{"compound": "AgTaO3", "space_group": "R-3c", "system": "neutral Ag vacancy, 40-atom cell", "method": "r²SCAN", "net μ_spin per cell [Bohr magnetons]": 0.964, "largest on-site spin moment [Bohr magnetons]": 0.102}
{"compound": "IrIn2BiO8", "space_group": "Cmmm", "system": "neutral O interstitial, 24-atom cell", "method": "r²SCAN", "remark": "not the ground state", "net μ_spin per cell [Bohr magnetons]": 3.997, "largest on-site spin moment [Bohr magnetons]": 0.929}
{"compound": "2H-CuAlO2", "space_group": "P63/mmc", "system": "Pd substituting for Al, 1 in 8", "method": "r²SCAN", "net μ_spin per cell [Bohr magnetons]": 1.003, "largest on-site spin moment [Bohr magnetons]": 0.648}
{"compound": "ZnP2O4H4", "space_group": "Pmma", "system": "Va_H⁰ (site 1 of 2), 44-atom simulation cell", "method": "optB88-vdW", "net μ_spin per cell [Bohr magnetons]": 1, "largest on-site spin moment [Bohr magnetons]": 0.518}
{"compound": "HgIn2S4", "space_group": "I41/amd", "system": "neutral In vacancy, 28-atom cell", "method": "r²SCAN", "net μ_spin per cell [Bohr magnetons]": 3, "largest on-site spin moment [Bohr magnetons]": 0.391}
{"compound": "CsHF", "space_group": "C2/m", "system": "neutral Cs vacancy, 24-atom cell", "method": "GGA-PBEsol", "net μ_spin per cell [Bohr magnetons]": 1, "largest on-site spin moment [Bohr magnetons]": 0.080}
{"compound": "Na5H4F", "space_group": "R-3m", "system": "H_i⁰, 30-atom simulation cell", "method": "r²SCAN", "net μ_spin per cell [Bohr magnetons]": 1, "largest on-site spin moment [Bohr magnetons]": 0.054}
{"compound": "Ga4Se3S", "space_group": "Pmn21", "system": "Va_Ga⁰ (site 1 of 4), 32-atom simulation cell", "method": "HSE06+D3(BJ)", "remark": "doubtful", "net μ_spin per cell [Bohr magnetons]": 0.500, "largest on-site spin moment [Bohr magnetons]": 0.059}
{"compound": "In2S2Te", "space_group": "I41md", "system": "Sb substituting for S, 1 in 12", "method": "GGA-PBEsol", "remark": "doubtful", "net μ_spin per cell [Bohr magnetons]": 0.115, "largest on-site spin moment [Bohr magnetons]": 0.028}
{"compound": "BaNiSe2O8", "space_group": "R-3", "system": "N substituting for O (3-fold site), 1 in 32", "method": "GGA-PBEsol", "net μ_spin per cell [Bohr magnetons]": 9, "largest on-site spin moment [Bohr magnetons]": 1.675}
{"compound": "CaB2N3H13", "space_group": "P21/c", "system": "C_N (site 3 of 3), substituted fraction x = 1/12", "method": "PBEsol+D3(BJ)", "net μ_spin per cell [Bohr magnetons]": 0.999, "largest on-site spin moment [Bohr magnetons]": 0.433}
{"compound": "Sr4RuGaO8", "space_group": "Cmmm", "system": "Sr_i⁰, 28-atom simulation cell", "method": "rMS-RPBEl", "remark": "not the ground state", "net μ_spin per cell [Bohr magnetons]": 4, "largest on-site spin moment [Bohr magnetons]": 1.426}
{"compound": "In7P3As4", "space_group": "R3", "system": "Ge substituting for As (site 2 of 2), 1 in 8", "method": "r²SCAN", "remark": "doubtful", "net μ_spin per cell [Bohr magnetons]": 0.250, "largest on-site spin moment [Bohr magnetons]": 0.043}
{"compound": "MgCdTe2", "space_group": "Pmn21", "system": "Va_Mg⁰, 32-atom simulation cell", "method": "r²SCAN", "remark": "doubtful: the moment doesn't fit the electron count, so bands are partly filled on this k-mesh", "net μ_spin per cell [Bohr magnetons]": 1.897, "largest on-site spin moment [Bohr magnetons]": 0.258}
{"compound": "MgZn4O5", "space_group": "Immm", "system": "Ag substituting for Zn (site 2 of 2), 1 in 20", "method": "GGA-PBEsol", "net μ_spin per cell [Bohr magnetons]": 1, "largest on-site spin moment [Bohr magnetons]": 0.370}
{"compound": "Rb4RhO5", "space_group": "I4", "system": "Cl_O (site 1 of 2), substituted fraction x = 1/15", "method": "r²SCAN", "remark": "doubtful: the moment doesn't fit the electron count, so bands are partly filled on this k-mesh", "net μ_spin per cell [Bohr magnetons]": 8.142, "largest on-site spin moment [Bohr magnetons]": 1.253}
{"compound": "ScGaAl6N8", "space_group": "Pm", "system": "Va_N⁰ (site 4 of 8), 32-atom simulation cell", "method": "HSE", "remark": "doubtful", "net μ_spin per cell [Bohr magnetons]": 0.000, "largest on-site spin moment [Bohr magnetons]": 0.000}
{"compound": "CaIn2PbBr6", "space_group": "R3", "system": "Va_In⁰ (site 1 of 2), 30-atom simulation cell", "method": "GGA-PBEsol", "net μ_spin per cell [Bohr magnetons]": 1, "largest on-site spin moment [Bohr magnetons]": 0.328}
{"compound": "Cs2Tl3Br5", "space_group": "C2/m", "system": "Se_Br (next to 2 Tl), substituted fraction x = 1/15", "method": "WC", "net μ_spin per cell [Bohr magnetons]": 1, "largest on-site spin moment [Bohr magnetons]": 0.353}
{"compound": "V2CdBr6", "system": "Va_Br⁰ (next to 3 V) in a sheet, 27-atom simulation cell", "method": "r²SCAN", "remark": "not the ground state", "net μ_spin per cell [Bohr magnetons]": 19, "largest on-site spin moment [Bohr magnetons]": 2.836}
{"compound": "chalcopyrite ZnGeAs2", "space_group": "I-42d", "system": "Cl substituting for As, 1 in 16", "method": "r²SCAN", "net μ_spin per cell [Bohr magnetons]": 1.926, "largest on-site spin moment [Bohr magnetons]": 0.245}
{"compound": "K3PtH5", "space_group": "P4/mbm", "system": "Au_Pt, substituted fraction x = 1/4", "method": "TASK", "net μ_spin per cell [Bohr magnetons]": 1, "largest on-site spin moment [Bohr magnetons]": 0.076}
{"compound": "zircon-type YVO4", "system": "W_Y, substituted fraction x = 1/6", "method": "HSE", "remark": "doubtful", "net μ_spin per cell [Bohr magnetons]": 1.996, "largest on-site spin moment [Bohr magnetons]": 0.908}
{"compound": "CsTe", "space_group": "Pbam", "system": "Ba substituting for Cs, 12.5% Ba", "method": "r²SCAN", "net μ_spin per cell [Bohr magnetons]": 1, "largest on-site spin moment [Bohr magnetons]": 0.158}
{"compound": "Sr2Zr3O8", "space_group": "C2/m", "system": "Sc substituting for Zr (site 2 of 2), 1 in 6", "method": "LDA", "net μ_spin per cell [Bohr magnetons]": 0.923, "largest on-site spin moment [Bohr magnetons]": 0.155}
{"compound": "SiN2", "space_group": "Pa-3", "system": "Au substituting for Si, 1 in 8", "method": "r²SCAN+SOC", "net μ_spin per cell [Bohr magnetons]": 0.992, "largest on-site spin moment [Bohr magnetons]": 0.353, "largest single-atom μ_orb (magnitude) [Bohr magnetons]": 0.038}
{"compound": "HfPtSi", "space_group": "Pnma", "system": "Mn substituting for Pt, 1 in 8", "method": "r²SCAN", "net μ_spin per cell [Bohr magnetons]": 2.979, "largest on-site spin moment [Bohr magnetons]": 3.086}
{"compound": "Na2SrO2", "space_group": "P-3m1", "system": "La_Sr, substituted fraction x = 1/6", "method": "r²SCAN+D3(BJ)", "remark": "doubtful", "net μ_spin per cell [Bohr magnetons]": 0.055, "largest on-site spin moment [Bohr magnetons]": 0.001}
{"compound": "YIrZn4", "space_group": "F-43m", "system": "Va_Ir⁰, 24-atom simulation cell", "method": "B3PW91", "remark": "doubtful", "net μ_spin per cell [Bohr magnetons]": 0.249, "largest on-site spin moment [Bohr magnetons]": 0.018}
{"compound": "LiScSi2O6 clinopyroxene", "space_group": "C2/c", "system": "P_O (4-fold site), substituted fraction x = 1/24", "method": "r²SCAN", "net μ_spin per cell [Bohr magnetons]": 1, "largest on-site spin moment [Bohr magnetons]": 0.381}
{"compound": "Ga7AlN8", "space_group": "P3m1", "system": "Mg_Ga (site 2 of 7), 14.3% Mg doping", "method": "GGA-PBEsol", "remark": "doubtful: the moment doesn't fit the electron count, so bands are partly filled on this k-mesh", "net μ_spin per cell [Bohr magnetons]": 0.760, "largest on-site spin moment [Bohr magnetons]": 0.579}
{"compound": "chalcopyrite ZnSiAs2", "system": "Hf_Zn, 25% Hf doping", "method": "vdW-DF2", "remark": "doubtful", "net μ_spin per cell [Bohr magnetons]": 0.242, "largest on-site spin moment [Bohr magnetons]": 0.132}